Calculated properties

G0W0@r2SCAN (with r2SCAN's spin-orbit coupling added) gives GeAs2O7 (P21) a calculated G0W0+SOC direct band gap of 5.94 eV and a calculated difference between the direct and fundamental band gaps (G0W0+SOC) of 0.00 eV.
HSE06+D3 predicts that LiAl2SbTe2 (I-4m2) has a volume per atom of 28 Å³ per atom.
r2SCAN meta-GGA predicts that SrCu9Al4 (R3c) has a r²SCAN adsorption energy of H of -0.54 eV.
r2SCAN+rVV10 predicts that the Ga2InZnAs3Te(010) surface (Pmn21) has an electron affinity at the semilocal level of 4.24 eV and a semilocal ionization energy of 4.92 eV.
HSE06 hybrid DFT predicts that Sr7Ru12O36(O2)2 (P-1) has a calculated energy gap of 1.5 eV.
r2SCAN meta-GGA predicts that La9Pt26B10 (I4/mmm) has a volume per atom of 17 Å³ per atom.
r2SCAN meta-GGA gives KTa2W4N8 (Pmm2) a volume per atom of 12 Å³ per atom.
RPA, on RPBE's structures predicts that the ZrSiAs(001) surface (P4/nmm) (sites: 1) has a hydrogen adsorption energy in the random phase approximation of -0.29 eV.
HSE06 hybrid DFT predicts that InSc2Au2AgO6 (C2/m) has a calculated smallest direct band-gap energy Eg,dir of 2.86 eV.
r2SCAN meta-GGA predicts that CaY3CuAu3Si4 (P-6m2) has a bulk modulus B of 95 GPa.
r2SCAN meta-GGA gives BeSiSb2 (I-42d) a calculated density of 4.74 g/cm³ and a cohesion energy of 3.36 eV atom⁻¹.
r2SCAN+rVV10 gives Pd3Ni2Te5Se5 (Cm) a bulk modulus B of 64 GPa.